Simulation summary

At the r²SCAN level, a germanium dopant on a phosphorus site (GeP) (next to 3 B and 1 Ga) in GaB<sub>2</sub>P<sub>2</sub>Sb [No. 156] (1 out of 8) shows a lattice parameter a of 3.589 Å, a c of 8.989 Å, an average nearest-neighbor distance at the 4-coordinate dopant site of 2.244 Å and a change in average atomic volume of 0.336 %.

According to GGA-PBEsol, a film with its surfaces parallel to the (100) planes of ZrMnPt<sub>2</sub> (~8 Å thick) has a lattice parameter a of 3.912 Å, a length of lattice vector b of 8.246 Å, a ⟨d<sub>NN</sub>⟩ of 2.703 Å and a vertical height h between the lowest and highest atoms of 5.799 Å.

According to r²SCAN, Ge substituting for P (site 5 of 6) in TaNb3AsP3 [Cm] (1 in 12) has a lattice parameter a of 15.31 Å, a length of lattice vector b of 3.391 Å, a c of 12.01 Å, an average nearest-neighbor distance at the 6-coordinate dopant site of 2.601 Å and a change in average atomic volume of 0.708 %.

According to r²SCAN, a lithium dopant on a palladium site (LiPd) (10-fold site) in Ca<sub>2</sub>Pd<sub>6</sub>Sb [No. 12] (1 out of 24) has a lattice parameter a of 9.904 Å, a length of lattice vector b of 5.696 Å, a c of 6.272 Å, an average nearest-neighbor distance at the 10-coordinate dopant site of 2.816 Å and a change in average atomic volume of -0.003 %.

According to r²SCAN, a bismuth dopant on a manganese site (BiMn) in rocksalt manganese mononitride (1 out of 16) (remark: not the ground state) has a lattice parameter a of 4.281 Å, an average nearest-neighbor distance at the 6-coordinate dopant site of 2.308 Å and a change in average atomic volume of 6.278 %.

At the r²SCAN level, strontium at a substitutional site (SrTi) (11-fold site) in Ti (titanium) [No. 191] (1 out of 36) shows a lattice parameter a of 4.598 Å, a c of 2.851 Å, an average nearest-neighbor distance at the 11-coordinate dopant site of 2.987 Å and a change in average atomic volume of 2.285 %.

At the r²SCAN level, an iron dopant on a germanium site (FeGe) in Sr<sub>2</sub>GeO<sub>4</sub> (strontium orthogermanate) [No. 14] (1 out of 4) shows a lattice parameter a of 5.894 Å, a length of lattice vector b of 7.253 Å, a c of 10.99 Å, an average nearest-neighbor distance at the 4-coordinate dopant site of 1.781 Å and a change in average atomic volume of -0.078 %.

According to r²SCAN, a titanium dopant on a scandium site (TiSc) in ScZrCoGe<sub>2</sub> [No. 12] (16.7% Ti-doped) has a lattice parameter a of 9.991 Å, a length of lattice vector b of 3.948 Å, a c of 9.519 Å, an average nearest-neighbor distance at the 12-coordinate dopant site of 2.874 Å and a change in average atomic volume of -1.040 %.

At the r²SCAN level, an indium dopant on a tin site (InSn) (site 3 of 3) in BaSn<sub>3</sub>S<sub>4</sub> [No. 6] (1 out of 12) shows a lattice parameter a of 4.575 Å, a length of lattice vector b of 4.067 Å, a c of 11.59 Å, an average nearest-neighbor distance at the 3-coordinate dopant site of 2.614 Å and a change in average atomic volume of -0.409 %.

Experimentally, KH4F5 (I41/a) has a = 6.384, c = 13.227 Å (scheelite type, single crystal, single-crystal X-ray diffraction). According to GGA-PBEsol, KH<sub>4</sub>F<sub>5</sub> [No. 88] has a lattice parameter a of 6.276 Å and a c of 12.95 Å.

According to r²SCAN, Ta<sub>2</sub>PtNiCu<sub>2</sub>Al<sub>2</sub> [No. 115] has a lattice parameter a of 4.268 Å, a c of 6.235 Å, a crystal density of 11.65 g cm⁻³, a ⟨d<sub>NN</sub>⟩ of 2.617 Å and an average distance from Ni to its 8 nearest neighbors of 2.603 Å.

At the r²SCAN level, a tin dopant on an arsenic site (SnAs) (next to 4 Ga) in Ga<sub>3</sub>Al<sub>2</sub>N<sub>3</sub>As<sub>2</sub> [No. 160] (12.5% Sn-doped) shows a lattice parameter a of 3.454 Å, a c of 44.44 Å, an average nearest-neighbor distance at the 4-coordinate dopant site of 2.509 Å and a change in average atomic volume of 0.940 %.

At the r²SCAN level, Al substituting for Zn in MgCd2Zn2O5 [I-4m2] (1 in 10) shows a lattice parameter a of 3.325 Å, a c of 24.21 Å, an average nearest-neighbor distance at the 4-coordinate dopant site of 1.792 Å and a change in average atomic volume of -0.364 %.

According to r²SCAN, an aluminum dopant on an iron site (AlFe) (site 1 of 3) in Ti<sub>4</sub>Fe<sub>3</sub>Pd [No. 123] (1 out of 12) (remark: doubtful) has a lattice parameter a of 4.315 Å, a c of 6.114 Å, an average nearest-neighbor distance at the 8-coordinate dopant site of 2.693 Å and a change in average atomic volume of 1.495 %.

At the r²SCAN level, a cadmium dopant on a gallium site (CdGa) in tetragonal silver thiogallate (1 out of 8) shows a lattice parameter a of 5.758 Å, a c of 10.54 Å, an average nearest-neighbor distance at the 4-coordinate dopant site of 2.505 Å and a change in average atomic volume of 1.525 %.

At the r2SCAN+D3(BJ) level, MgB<sub>2</sub>F<sub>8</sub> [No. 12] shows a lattice parameter a of 8.803 Å, a length of lattice vector b of 5.089 Å, a crystal density of 2.637 g cm⁻³, a ⟨d<sub>NN</sub>⟩ of 1.443 Å and a lattice angle β of the conventional cell of 90.01 °.

At the r²SCAN level, a mercury dopant on a gallium site (HgGa) in Sc<sub>5</sub>Pt<sub>4</sub>Ga [No. 123] (1 out of 4) shows a lattice parameter a of 3.305 Å, a c of 16.57 Å, an average nearest-neighbor distance at the 14-coordinate dopant site of 3.126 Å and a change in average atomic volume of 0.871 %.

According to HSE, ZrTiGe<sub>2</sub>O<sub>8</sub> [No. 8] has a lattice parameter a of 11.81 Å, a length of lattice vector b of 3.801 Å and a c of 6.715 Å.

At the r²SCAN level, Cd substituting for Ga (next to 8 Ir and 4 V) in VIr4Ga3 [C2/m] (1 in 12) shows a lattice parameter a of 5.717 Å, a length of lattice vector b of 5.715 Å, a c of 7.443 Å, an average nearest-neighbor distance at the 12-coordinate dopant site of 2.759 Å and a change in average atomic volume of 1.042 %.

According to r²SCAN, a lithium dopant on a palladium site (LiPd) in Pd<sub>2</sub>B [No. 58] (1 out of 16) has a lattice parameter a of 4.671 Å, a length of lattice vector b of 5.174 Å, a c of 3.157 Å, an average nearest-neighbor distance at the 3-coordinate dopant site of 2.325 Å and a change in average atomic volume of 0.205 %.

According to r²SCAN, a vanadium dopant on a tungsten site (site 2 of 3) in Ta<sub>3</sub>W<sub>3</sub>C<sub>2</sub>N<sub>4</sub> [No. 156] (8.33% V-doped) has a lattice parameter a of 2.917 Å, a c of 17.12 Å, an average nearest-neighbor distance at the 6-coordinate dopant site of 2.170 Å and a change in average atomic volume of -0.486 %.

According to r²SCAN, a niobium dopant on a titanium site (NbTi) in Cr3Si-type Ti<sub>3</sub>Pt (1 out of 24) has a lattice parameter a of 5.029 Å, an average nearest-neighbor distance at the 14-coordinate dopant site of 2.935 Å and a change in average atomic volume of 0.382 %.

At the r²SCAN level, a gallium dopant on an aluminum site (GaAl) in Sc<sub>4</sub>AlN<sub>3</sub> [No. 194] (16.7% Ga-doped) shows a lattice parameter a of 3.195 Å, a c of 24.82 Å, an average nearest-neighbor distance at the 12-coordinate dopant site of 3.107 Å and a change in average atomic volume of -0.187 %.

According to r²SCAN, Ni substituting for Co in Sc3Co2Pd [P4/mmm] (1 in 8) has a lattice parameter a of 3.199 Å, a c of 9.603 Å, an average nearest-neighbor distance at the 8-coordinate dopant site of 2.753 Å and a change in average atomic volume of 0.311 %.